Relaxed structures from a DFT study of C on S's site in free-standing monolayer MoS2 (2H) under 4% biaxial tension

They can include metastable forms and reference structures, such as a clean host or a free molecule. Learned potentials proposed many of the starting structures, and made any amorphous part.

A slab (CMo36S71, charge -1, net moment 1 μB), relaxed in r2SCAN+rVV10:
108
Lattice="19.7951 0 0 -9.8976 17.1431 0 0 0 19" pbc="T T F"
S -0.001 1.905 7.975
S 3.354 1.906 7.959
S 6.621 1.903 8.004
S 9.899 1.903 8.015
S 13.176 1.901 8.001
S 16.441 1.908 7.95
S -1.68 4.808 7.95
S 1.682 4.811 7.956
S 4.965 4.774 8.003
S 8.255 4.762 8.015
S 11.544 4.763 8.015
S 14.831 4.77 8.003
S -3.306 7.64 8.001
S -0.001 7.634 7.998
S 3.309 7.642 8
S 6.603 7.624 8.016
S 9.898 7.619 8.019
S 13.194 7.622 8.015
S -4.947 10.476 8.016
S -1.649 10.482 8.01
S 1.65 10.483 8.011
S 4.947 10.478 8.014
S 8.246 10.47 8.016
S 11.55 10.471 8.016
S -6.586 13.315 8.005
S -3.293 13.33 8.012
S 0 13.334 8.013
S 3.294 13.33 8.011
S 6.583 13.314 8.001
S 9.895 13.314 8.003
S -8.222 16.143 7.959
S 8.222 16.138 7.956
S -4.935 16.183 8
S -1.643 16.187 8.012
S 1.646 16.188 8.011
S 4.936 16.184 7.998
Mo 1.708 2.896 9.429
Mo 18.08 2.895 9.424
Mo 9.893 17.072 9.429
Mo 3.301 -0.001 9.495
Mo 6.604 -0.002 9.522
Mo 13.192 0 9.521
Mo 16.499 0.005 9.491
Mo 4.967 2.857 9.504
Mo 8.253 2.856 9.53
Mo 11.547 2.855 9.53
Mo 14.83 2.85 9.502
Mo -3.302 5.732 9.502
Mo -0.003 5.71 9.491
Mo 3.307 5.739 9.502
Mo 6.605 5.718 9.527
Mo 9.899 5.714 9.534
Mo 13.194 5.716 9.527
Mo -4.947 8.573 9.53
Mo -1.651 8.576 9.521
Mo 1.653 8.575 9.521
Mo 4.949 8.577 9.53
Mo 8.249 8.571 9.534
Mo 11.549 8.571 9.534
Mo -6.595 11.425 9.531
Mo -3.296 11.429 9.53
Mo 0 11.43 9.529
Mo 3.298 11.43 9.53
Mo 6.594 11.426 9.53
Mo 9.898 11.422 9.527
Mo -8.239 14.271 9.505
Mo -4.944 14.282 9.522
Mo -1.647 14.285 9.529
Mo 1.649 14.285 9.529
Mo 4.948 14.281 9.521
Mo 8.23 14.268 9.503
Mo 0.002 17.141 9.53
C 0 1.904 10.035
S 3.273 1.912 11.001
S 6.597 1.902 11.039
S 9.899 1.902 11.047
S 13.201 1.9 11.04
S 16.525 1.911 11.003
S -1.64 4.734 11.002
S 1.644 4.739 11
S 4.945 4.764 11.025
S 8.248 4.76 11.047
S 11.551 4.761 11.047
S 14.852 4.759 11.024
S -3.293 7.618 11.04
S -0.001 7.604 11.022
S 3.296 7.621 11.041
S 6.598 7.619 11.047
S 9.898 7.619 11.05
S 13.2 7.617 11.047
S -4.946 10.476 11.047
S -1.647 10.473 11.044
S 1.649 10.474 11.043
S 4.945 10.478 11.048
S 8.248 10.477 11.047
S 11.549 10.477 11.047
S -6.597 13.336 11.039
S -3.298 13.335 11.044
S 0.001 13.333 11.046
S 3.301 13.336 11.043
S 6.595 13.335 11.041
S 9.894 13.337 11.026
S -8.267 16.21 11.002
S -4.96 16.197 11.025
S -1.651 16.189 11.044
S 1.654 16.19 11.044
S 4.962 16.199 11.022
S 8.265 16.208 11.001

A slab (CMo36S71, charge -2), relaxed in r2SCAN+rVV10:
108
Lattice="19.7951 0 0 -9.8976 17.1431 0 0 0 19" pbc="T T F"
S 0.002 1.942 7.866
S 3.298 1.895 8.06
S 6.595 1.898 8.092
S 9.899 1.901 8.1
S 13.204 1.898 8.092
S 16.5 1.895 8.061
S -1.645 4.779 8.056
S 1.648 4.779 8.056
S 4.943 4.761 8.084
S 8.246 4.758 8.096
S 11.553 4.758 8.096
S 14.855 4.761 8.084
S -3.293 7.625 8.088
S 0.002 7.633 8.079
S 3.296 7.625 8.088
S 6.594 7.619 8.096
S 9.899 7.616 8.098
S 13.204 7.619 8.096
S -4.937 10.476 8.096
S -1.645 10.481 8.095
S 1.648 10.481 8.095
S 4.94 10.476 8.096
S 8.24 10.474 8.101
S 11.559 10.474 8.101
S -6.586 13.328 8.092
S -3.294 13.334 8.102
S 0.002 13.335 8.1
S 3.298 13.334 8.102
S 6.59 13.328 8.092
S 9.899 13.321 8.088
S -8.267 16.198 8.107
S -4.955 16.19 8.095
S -1.65 16.188 8.1
S 1.653 16.188 8.1
S 4.959 16.19 8.095
S 8.271 16.198 8.107
Mo -1.577 2.828 9.524
Mo 1.581 2.829 9.524
Mo 3.293 0.013 9.602
Mo 16.506 0.014 9.602
Mo 0.002 0.195 9.612
Mo 4.932 2.856 9.593
Mo 8.243 2.853 9.612
Mo 11.555 2.853 9.612
Mo 14.867 2.856 9.593
Mo -3.287 5.714 9.592
Mo 0.002 5.72 9.585
Mo 3.29 5.714 9.592
Mo 6.591 5.712 9.607
Mo 9.899 5.709 9.612
Mo 13.208 5.712 9.607
Mo -4.937 8.571 9.611
Mo -1.643 8.573 9.607
Mo 1.646 8.573 9.607
Mo 4.941 8.571 9.611
Mo 8.246 8.567 9.613
Mo 11.553 8.567 9.613
Mo -6.579 11.428 9.615
Mo -3.291 11.426 9.616
Mo 0.002 11.43 9.615
Mo 3.295 11.426 9.615
Mo 6.583 11.429 9.615
Mo 9.899 11.425 9.61
Mo 8.25 14.243 9.604
Mo 11.549 14.243 9.604
Mo -4.949 14.286 9.615
Mo -1.645 14.286 9.617
Mo 1.649 14.286 9.617
Mo 4.953 14.286 9.615
Mo -3.303 17.14 9.613
Mo 0.002 17.14 9.616
Mo 3.307 17.14 9.613
C 0.003 1.912 10.532
S 3.24 1.923 11.102
S 6.579 1.904 11.123
S 9.899 1.904 11.128
S 13.22 1.904 11.123
S 16.559 1.924 11.102
S -1.617 4.717 11.089
S 1.62 4.717 11.089
S 4.93 4.755 11.113
S 8.241 4.758 11.126
S 11.557 4.759 11.126
S 14.869 4.755 11.113
S -3.285 7.608 11.123
S 0.002 7.61 11.118
S 3.288 7.608 11.123
S 6.591 7.614 11.126
S 9.899 7.615 11.127
S 13.207 7.614 11.126
S -4.937 10.472 11.133
S -1.644 10.472 11.131
S 1.648 10.472 11.131
S 4.941 10.472 11.132
S 8.243 10.474 11.125
S 11.556 10.474 11.125
S -6.593 13.332 11.133
S -3.297 13.334 11.131
S 0.002 13.333 11.134
S 3.3 13.334 11.131
S 6.596 13.332 11.132
S 9.899 13.329 11.125
S -8.28 16.214 11.103
S -4.964 16.199 11.126
S -1.652 16.191 11.132
S 1.656 16.191 11.132
S 4.968 16.2 11.126
S 8.284 16.214 11.103

A slab (CMo36S71, charge -2, net moment 2 μB), relaxed in r2SCAN+rVV10:
108
Lattice="19.7951 0 0 -9.8976 17.1431 0 0 0 19" pbc="T T F"
S 0 1.904 7.879
S 3.302 1.897 8.058
S 6.601 1.9 8.084
S 9.9 1.903 8.091
S 13.197 1.901 8.083
S 16.493 1.895 8.053
S -1.644 4.77 8.052
S 1.645 4.767 8.058
S 4.946 4.76 8.078
S 8.247 4.759 8.091
S 11.55 4.759 8.09
S 14.852 4.759 8.078
S -3.295 7.62 8.084
S 0.001 7.627 8.077
S 3.297 7.623 8.084
S 6.596 7.619 8.091
S 9.899 7.619 8.093
S 13.2 7.62 8.09
S -4.946 10.477 8.092
S -1.649 10.48 8.09
S 1.65 10.478 8.09
S 4.948 10.479 8.091
S 8.247 10.479 8.091
S 11.549 10.478 8.09
S -6.595 13.336 8.084
S -3.296 13.332 8.09
S 0.002 13.334 8.092
S 3.297 13.333 8.09
S 6.596 13.334 8.083
S 9.899 13.339 8.078
S -8.238 16.191 8.053
S -4.941 16.187 8.077
S -1.648 16.189 8.09
S 1.649 16.188 8.09
S 4.943 16.187 8.077
S 8.238 16.191 8.054
Mo 0.001 0.08 9.524
Mo -1.58 2.818 9.523
Mo 1.575 2.814 9.531
Mo 3.296 -0.001 9.58
Mo 13.2 -0.001 9.599
Mo 16.499 0.001 9.579
Mo 4.941 2.853 9.585
Mo 8.247 2.852 9.604
Mo 11.553 2.853 9.604
Mo 14.858 2.851 9.584
Mo -3.287 5.706 9.583
Mo -0.002 5.712 9.58
Mo 3.292 5.709 9.585
Mo 6.592 5.71 9.601
Mo 9.899 5.712 9.605
Mo 13.204 5.711 9.6
Mo -4.943 8.569 9.604
Mo -1.646 8.57 9.6
Mo 1.647 8.57 9.6
Mo 4.944 8.572 9.604
Mo 8.247 8.573 9.605
Mo 11.55 8.573 9.605
Mo -6.598 11.434 9.604
Mo -3.297 11.429 9.606
Mo 0 11.429 9.606
Mo 3.299 11.43 9.606
Mo 6.598 11.435 9.604
Mo 9.899 11.436 9.6
Mo -8.249 14.299 9.583
Mo -4.948 14.289 9.6
Mo -1.649 14.285 9.606
Mo 1.65 14.286 9.606
Mo 4.95 14.289 9.6
Mo 8.249 14.298 9.584
Mo -3.301 17.141 9.6
Mo 0.001 17.141 9.606
C 0.001 1.905 10.484
S 3.245 1.906 11.084
S 6.584 1.902 11.113
S 9.901 1.904 11.119
S 13.214 1.903 11.113
S 16.554 1.905 11.083
S -1.623 4.712 11.083
S 1.624 4.714 11.084
S 4.933 4.752 11.105
S 8.243 4.759 11.117
S 11.555 4.758 11.117
S 14.867 4.752 11.103
S -3.288 7.604 11.111
S 0.001 7.606 11.109
S 3.29 7.607 11.113
S 6.594 7.615 11.117
S 9.899 7.62 11.119
S 13.202 7.615 11.117
S -4.947 10.477 11.119
S -1.649 10.473 11.119
S 1.649 10.473 11.119
S 4.95 10.478 11.12
S 8.249 10.484 11.117
S 11.547 10.482 11.117
S -6.606 13.35 11.112
S -3.301 13.335 11.119
S 0.002 13.334 11.121
S 3.302 13.337 11.119
S 6.606 13.348 11.113
S 9.899 13.355 11.104
S -8.278 16.238 11.084
S -4.959 16.197 11.109
S -1.653 16.191 11.119
S 1.654 16.191 11.119
S 4.962 16.198 11.108
S 8.277 16.239 11.083

A slab (CMo36S71, charge -2), relaxed in r2SCAN+rVV10:
108
Lattice="19.7951 0 0 -9.8976 17.1431 0 0 0 19" pbc="T T F"
S -0.001 1.905 7.973
S 3.356 1.906 7.955
S 6.622 1.902 8.002
S 9.898 1.903 8.016
S 13.174 1.902 8.003
S 16.439 1.905 7.954
S -1.678 4.811 7.954
S 1.679 4.811 7.955
S 4.965 4.771 8.003
S 8.254 4.763 8.016
S 11.542 4.763 8.016
S 14.831 4.771 8.003
S -3.307 7.64 8.003
S 0 7.636 7.998
S 3.309 7.64 8.002
S 6.603 7.624 8.016
S 9.898 7.619 8.02
S 13.194 7.623 8.016
S -4.947 10.477 8.016
S -1.649 10.483 8.012
S 1.65 10.483 8.012
S 4.948 10.477 8.016
S 8.247 10.471 8.016
S 11.55 10.471 8.016
S -6.584 13.316 8.003
S -3.293 13.33 8.012
S 0.001 13.333 8.013
S 3.294 13.33 8.012
S 6.585 13.315 8.003
S 9.898 13.316 8.004
S -8.219 16.141 7.955
S 8.22 16.141 7.954
S -4.934 16.182 7.998
S -1.643 16.187 8.012
S 1.644 16.187 8.012
S 4.935 16.182 7.999
Mo 1.712 2.894 9.423
Mo 18.081 2.894 9.422
Mo 9.897 17.07 9.422
Mo 3.3 0 9.489
Mo 6.604 -0.001 9.519
Mo 13.192 -0.001 9.519
Mo 16.497 0 9.49
Mo 4.969 2.853 9.501
Mo 8.252 2.855 9.528
Mo 11.545 2.855 9.528
Mo 14.827 2.852 9.501
Mo -3.304 5.733 9.501
Mo 0.001 5.714 9.489
Mo 3.305 5.734 9.501
Mo 6.603 5.717 9.525
Mo 9.898 5.714 9.532
Mo 13.193 5.717 9.525
Mo -4.948 8.575 9.528
Mo -1.651 8.576 9.519
Mo 1.652 8.576 9.519
Mo 4.949 8.575 9.528
Mo 8.249 8.571 9.532
Mo 11.548 8.571 9.532
Mo -6.594 11.427 9.528
Mo -3.297 11.43 9.529
Mo 0.001 11.431 9.527
Mo 3.298 11.43 9.529
Mo 6.596 11.427 9.529
Mo 9.898 11.424 9.525
Mo -8.234 14.272 9.501
Mo -4.945 14.282 9.519
Mo -1.647 14.285 9.527
Mo 1.648 14.285 9.527
Mo 4.946 14.282 9.519
Mo 8.234 14.271 9.501
Mo 0.001 17.141 9.528
C -0.001 1.905 10.025
S 3.273 1.911 10.995
S 6.597 1.901 11.035
S 9.898 1.902 11.043
S 13.199 1.9 11.036
S 16.523 1.91 10.996
S -1.64 4.736 10.996
S 1.641 4.736 10.995
S 4.945 4.759 11.02
S 8.247 4.761 11.042
S 11.549 4.761 11.043
S 14.852 4.759 11.02
S -3.294 7.619 11.035
S 0.001 7.605 11.018
S 3.295 7.619 11.035
S 6.597 7.618 11.042
S 9.898 7.619 11.046
S 13.199 7.618 11.043
S -4.946 10.478 11.044
S -1.647 10.474 11.039
S 1.648 10.474 11.039
S 4.947 10.478 11.044
S 8.248 10.478 11.043
S 11.548 10.478 11.043
S -6.595 13.338 11.035
S -3.299 13.336 11.039
S 0 13.333 11.042
S 3.3 13.336 11.04
S 6.596 13.337 11.036
S 9.898 13.339 11.02
S -8.266 16.212 10.996
S -4.96 16.198 11.018
S -1.652 16.19 11.039
S 1.653 16.19 11.039
S 4.961 16.198 11.019
S 8.267 16.211 10.996

A slab (CMo36S71, charge -2), relaxed in HSE06:
108
Lattice="19.6581 0 0 -9.829 17.0244 0 0 0 19" pbc="T T F"
S 0.001 1.945 7.877
S 3.275 1.879 8.063
S 6.546 1.883 8.097
S 9.829 1.886 8.104
S 13.113 1.883 8.097
S 16.385 1.879 8.064
S 4.908 4.727 8.086
S 8.188 4.721 8.1
S 11.471 4.721 8.1
S 14.75 4.727 8.087
S -1.636 4.758 8.053
S 1.636 4.758 8.053
S -3.272 7.574 8.09
S 0 7.587 8.08
S 3.272 7.574 8.09
S 6.547 7.563 8.099
S 9.829 7.559 8.102
S 13.112 7.563 8.099
S -4.903 10.401 8.099
S -1.635 10.412 8.099
S 1.636 10.412 8.099
S 4.903 10.401 8.099
S 8.18 10.395 8.105
S 11.479 10.395 8.105
S -6.542 13.23 8.096
S -3.275 13.244 8.107
S 0.001 13.245 8.105
S 3.277 13.244 8.108
S 6.543 13.231 8.096
S 9.829 13.216 8.093
S -8.225 16.087 8.123
S -4.929 16.078 8.102
S -1.641 16.076 8.105
S 1.642 16.076 8.105
S 4.93 16.078 8.102
S 8.226 16.087 8.123
Mo -1.575 2.827 9.511
Mo 1.577 2.827 9.512
Mo 3.265 0.013 9.602
Mo 16.394 0.014 9.602
Mo 0.001 0.228 9.625
Mo 4.896 2.837 9.588
Mo 8.185 2.831 9.608
Mo 11.474 2.831 9.608
Mo 14.763 2.837 9.589
Mo -3.267 5.677 9.586
Mo 0 5.688 9.576
Mo 3.267 5.676 9.586
Mo 6.544 5.669 9.602
Mo 9.829 5.666 9.608
Mo 13.114 5.669 9.603
Mo -4.904 8.51 9.606
Mo -1.633 8.517 9.601
Mo 1.634 8.517 9.601
Mo 4.905 8.51 9.606
Mo 8.187 8.502 9.608
Mo 11.472 8.502 9.608
Mo -6.533 11.343 9.611
Mo -3.27 11.348 9.612
Mo 3.271 11.348 9.612
Mo 6.534 11.344 9.611
Mo 9.829 11.336 9.607
Mo 0.001 11.353 9.611
Mo 8.195 14.128 9.603
Mo 11.464 14.128 9.603
Mo -4.919 14.186 9.612
Mo -1.636 14.188 9.614
Mo 1.637 14.188 9.614
Mo 4.92 14.187 9.612
Mo -3.284 17.02 9.61
Mo 0 17.021 9.613
Mo 3.285 17.02 9.61
C 0.001 1.913 10.526
S 3.212 1.915 11.087
S 6.529 1.891 11.11
S 9.829 1.89 11.117
S 13.129 1.891 11.11
S 16.447 1.916 11.087
S -1.606 4.691 11.075
S 1.607 4.691 11.075
S 4.893 4.721 11.1
S 8.183 4.723 11.113
S 11.476 4.723 11.113
S 14.765 4.721 11.1
S -3.263 7.556 11.109
S 0 7.56 11.103
S 3.264 7.555 11.109
S 6.544 7.558 11.113
S 9.829 7.558 11.115
S 13.115 7.558 11.113
S -4.903 10.397 11.121
S -1.634 10.401 11.118
S 1.635 10.401 11.118
S 4.903 10.396 11.121
S 8.183 10.395 11.113
S 11.476 10.395 11.113
S -6.549 13.232 11.123
S -3.277 13.242 11.119
S 0.001 13.242 11.123
S 3.278 13.242 11.12
S 6.55 13.232 11.123
S 9.829 13.222 11.115
S -8.232 16.093 11.092
S -4.936 16.088 11.116
S -1.643 16.079 11.121
S 1.644 16.079 11.121
S 4.937 16.088 11.116
S 8.234 16.094 11.092

A slab (CMo36S71), relaxed in HSE06:
108
Lattice="19.6581 0 0 -9.829 17.0244 0 0 0 19" pbc="T T F"
S 0 1.891 7.983
S 3.332 1.898 7.958
S 6.574 1.889 8.007
S 9.829 1.89 8.02
S 13.084 1.89 8.007
S 16.326 1.898 7.957
S 4.932 4.739 8.009
S 8.197 4.73 8.02
S 11.462 4.73 8.02
S 14.726 4.739 8.008
S -1.671 4.774 7.957
S 1.672 4.774 7.958
S -3.285 7.586 8.007
S 0 7.576 8.004
S 3.285 7.586 8.007
S 6.557 7.57 8.02
S 9.829 7.566 8.025
S 13.101 7.57 8.02
S -4.913 10.404 8.02
S -1.638 10.408 8.016
S 1.638 10.408 8.016
S 4.914 10.404 8.02
S 8.189 10.398 8.02
S 11.469 10.398 8.02
S -6.54 13.223 8.007
S -3.273 13.239 8.016
S 0 13.241 8.02
S 3.273 13.239 8.016
S 6.54 13.223 8.007
S 9.829 13.221 8.009
S -8.169 16.027 7.957
S 8.169 16.027 7.957
S -4.906 16.074 8.005
S -1.634 16.077 8.016
S 1.635 16.077 8.016
S 4.907 16.074 8.004
Mo 1.699 2.872 9.427
Mo 17.96 2.872 9.427
Mo 9.829 16.955 9.427
Mo 3.267 0.006 9.491
Mo 6.555 0.002 9.52
Mo 13.103 0.002 9.52
Mo 16.392 0.006 9.491
Mo 4.932 2.833 9.503
Mo 8.193 2.837 9.529
Mo 11.465 2.837 9.529
Mo 14.726 2.833 9.503
Mo -3.281 5.692 9.503
Mo 0 5.663 9.491
Mo 3.281 5.692 9.503
Mo 6.559 5.678 9.526
Mo 9.829 5.674 9.533
Mo 13.099 5.678 9.526
Mo -4.915 8.514 9.529
Mo -1.641 8.513 9.52
Mo 1.641 8.513 9.52
Mo 4.915 8.514 9.529
Mo 8.19 8.512 9.533
Mo 11.468 8.512 9.533
Mo -6.551 11.348 9.529
Mo 0 11.349 9.528
Mo 6.551 11.348 9.529
Mo 9.829 11.342 9.526
Mo -3.275 11.35 9.529
Mo 3.275 11.35 9.529
Mo -8.178 14.174 9.503
Mo -4.915 14.184 9.52
Mo -1.639 14.187 9.528
Mo 1.639 14.187 9.528
Mo 4.915 14.184 9.52
Mo 8.178 14.174 9.503
Mo 0 17.023 9.529
C 0 1.891 10.045
S 3.25 1.902 10.997
S 6.55 1.889 11.034
S 9.829 1.889 11.04
S 13.108 1.889 11.033
S 16.408 1.902 10.997
S -1.634 4.701 10.997
S 1.634 4.701 10.997
S 4.912 4.727 11.019
S 8.19 4.728 11.041
S 11.468 4.728 11.041
S 14.746 4.727 11.019
S 0 7.546 11.015
S -3.272 7.565 11.033
S 3.273 7.565 11.033
S 6.552 7.566 11.041
S 9.829 7.566 11.043
S 13.107 7.566 11.041
S -4.912 10.405 11.04
S -1.637 10.4 11.037
S 1.637 10.4 11.037
S 4.913 10.405 11.04
S 8.191 10.405 11.041
S 11.468 10.405 11.041
S -6.552 13.245 11.034
S -3.279 13.244 11.037
S 0 13.241 11.037
S 3.279 13.244 11.037
S 6.552 13.245 11.033
S 9.829 13.244 11.019
S -8.213 16.096 10.997
S -4.932 16.089 11.015
S -1.642 16.079 11.037
S 1.642 16.079 11.037
S 4.933 16.089 11.015
S 8.213 16.096 10.997

A slab (CMo36S71, charge -1, net moment 1 μB), relaxed in HSE06:
108
Lattice="19.6581 0 0 -9.829 17.0244 0 0 0 19" pbc="T T F"
S 0 1.895 7.892
S 3.282 1.886 8.052
S 6.554 1.891 8.081
S 9.829 1.892 8.088
S 13.105 1.891 8.081
S 16.376 1.886 8.053
S -1.633 4.742 8.052
S 1.634 4.742 8.052
S 4.912 4.731 8.075
S 8.19 4.73 8.087
S 11.468 4.73 8.087
S 14.746 4.731 8.075
S -3.274 7.572 8.081
S 0 7.578 8.075
S 3.274 7.572 8.081
S 6.551 7.57 8.087
S 9.829 7.57 8.089
S 13.108 7.57 8.087
S -4.912 10.408 8.089
S -1.637 10.41 8.087
S 1.638 10.41 8.087
S 4.913 10.408 8.088
S 8.189 10.409 8.088
S 11.469 10.409 8.088
S -6.549 13.245 8.081
S -3.274 13.244 8.087
S 0 13.244 8.089
S 3.274 13.244 8.088
S 6.549 13.245 8.081
S 9.829 13.247 8.076
S -8.181 16.081 8.053
S -4.907 16.078 8.075
S -1.636 16.08 8.087
S 1.636 16.08 8.087
S 4.908 16.078 8.076
S 8.181 16.081 8.053
Mo 0 0.078 9.519
Mo -1.574 2.803 9.518
Mo 1.574 2.804 9.517
Mo 3.275 0.004 9.572
Mo 6.551 0.002 9.592
Mo 9.829 0.002 9.598
Mo 13.107 0.002 9.592
Mo 16.383 0.004 9.573
Mo 4.906 2.838 9.576
Mo 8.188 2.837 9.595
Mo 11.47 2.837 9.595
Mo 14.752 2.838 9.576
Mo -3.27 5.672 9.576
Mo 0 5.676 9.572
Mo 3.27 5.672 9.576
Mo 6.548 5.675 9.592
Mo 9.829 5.676 9.597
Mo 13.111 5.675 9.592
Mo -4.91 8.514 9.595
Mo -1.636 8.515 9.592
Mo 1.636 8.515 9.592
Mo 4.91 8.514 9.595
Mo 8.19 8.516 9.597
Mo 11.469 8.516 9.597
Mo -6.551 11.357 9.596
Mo -3.275 11.354 9.598
Mo 0 11.354 9.598
Mo 3.275 11.354 9.598
Mo 6.551 11.357 9.596
Mo 9.829 11.358 9.592
Mo -8.193 14.199 9.577
Mo -4.914 14.193 9.592
Mo -1.637 14.19 9.598
Mo 1.638 14.19 9.598
Mo 4.914 14.193 9.592
Mo 8.193 14.199 9.577
C 0 1.895 10.477
S 3.222 1.897 11.07
S 6.537 1.894 11.098
S 9.829 1.894 11.105
S 13.121 1.894 11.099
S 16.436 1.897 11.071
S -1.612 4.685 11.07
S 1.613 4.685 11.07
S 4.899 4.723 11.091
S 8.186 4.73 11.103
S 11.473 4.73 11.103
S 14.76 4.723 11.091
S -3.267 7.556 11.098
S 0 7.557 11.095
S 3.268 7.556 11.098
S 6.548 7.566 11.103
S 9.829 7.569 11.105
S 13.11 7.566 11.103
S -4.913 10.407 11.105
S -1.637 10.404 11.105
S 1.637 10.404 11.105
S 4.914 10.407 11.105
S 8.191 10.413 11.103
S 11.467 10.413 11.103
S -3.278 13.247 11.105
S 0 13.244 11.108
S 3.279 13.247 11.105
S -6.56 13.259 11.099
S 6.56 13.258 11.099
S 9.829 13.263 11.092
S -8.219 16.128 11.071
S -4.925 16.088 11.095
S -1.641 16.083 11.105
S 1.641 16.083 11.105
S 4.926 16.088 11.096
S 8.22 16.128 11.071

A slab (CMo36S71, charge -1, net moment 1 μB), relaxed in HSE06:
108
Lattice="19.6581 0 0 -9.829 17.0244 0 0 0 19" pbc="T T F"
S 0 1.891 8.006
S 3.345 1.894 7.966
S 6.582 1.886 8.009
S 9.829 1.886 8.023
S 13.077 1.886 8.01
S 16.314 1.894 7.967
S 4.937 4.736 8.014
S 8.199 4.729 8.026
S 11.46 4.729 8.026
S 14.722 4.735 8.015
S -1.67 4.78 7.971
S 1.671 4.781 7.971
S -3.287 7.588 8.016
S 0 7.584 8.011
S 3.288 7.588 8.015
S 6.557 7.573 8.025
S 9.829 7.566 8.029
S 13.102 7.572 8.025
S -4.914 10.406 8.025
S -1.637 10.412 8.021
S 1.638 10.412 8.021
S 4.914 10.406 8.025
S 8.19 10.399 8.025
S 11.468 10.399 8.025
S -6.537 13.223 8.01
S -3.271 13.238 8.019
S 0 13.241 8.022
S 3.271 13.239 8.02
S 6.537 13.223 8.011
S 9.829 13.221 8.014
S -8.165 16.023 7.957
S 8.165 16.022 7.957
S -4.902 16.069 8.009
S -1.632 16.074 8.02
S 1.633 16.074 8.02
S 4.903 16.069 8.01
Mo 1.716 2.871 9.432
Mo 17.943 2.87 9.432
Mo 9.829 16.935 9.423
Mo 6.56 0 9.522
Mo 13.098 0 9.523
Mo 4.949 2.83 9.506
Mo 8.198 2.832 9.532
Mo 11.461 2.832 9.532
Mo 14.71 2.829 9.507
Mo 0 5.68 9.498
Mo 3.291 5.693 9.507
Mo 6.561 5.679 9.529
Mo 9.829 5.675 9.535
Mo 13.097 5.679 9.529
Mo 16.368 5.692 9.508
Mo -4.917 8.519 9.532
Mo -1.639 8.521 9.524
Mo 1.64 8.521 9.524
Mo 4.917 8.52 9.532
Mo 8.192 8.513 9.535
Mo 11.467 8.513 9.535
Mo -6.551 11.349 9.531
Mo 6.551 11.35 9.532
Mo 9.829 11.343 9.528
Mo -3.275 11.353 9.532
Mo 0 11.354 9.531
Mo 3.275 11.353 9.532
Mo -8.174 14.173 9.505
Mo -4.91 14.181 9.522
Mo -1.637 14.186 9.53
Mo 1.637 14.186 9.53
Mo 4.911 14.181 9.523
Mo 8.174 14.173 9.505
Mo -6.56 17.02 9.492
Mo 0 17.02 9.531
Mo 6.56 17.021 9.493
C 0 1.894 10.014
S 3.263 1.897 10.995
S 6.558 1.885 11.036
S 9.829 1.885 11.042
S 13.1 1.885 11.037
S 16.396 1.897 10.996
S -1.635 4.707 10.996
S 1.637 4.707 10.996
S 4.919 4.724 11.019
S 8.192 4.727 11.04
S 11.466 4.727 11.04
S 14.74 4.724 11.02
S -3.275 7.569 11.032
S 0 7.556 11.019
S 3.276 7.569 11.032
S 6.552 7.568 11.04
S 9.829 7.566 11.043
S 13.106 7.568 11.041
S -4.913 10.407 11.041
S -1.636 10.405 11.038
S 1.636 10.405 11.038
S 4.913 10.407 11.041
S 8.192 10.406 11.041
S 11.467 10.406 11.041
S -6.548 13.245 11.034
S -3.277 13.244 11.038
S 0 13.242 11.039
S 3.277 13.244 11.038
S 6.549 13.245 11.034
S 9.829 13.245 11.017
S -8.212 16.096 10.998
S -4.929 16.084 11.014
S -1.64 16.077 11.037
S 1.64 16.077 11.038
S 4.929 16.084 11.015
S 8.212 16.095 10.998
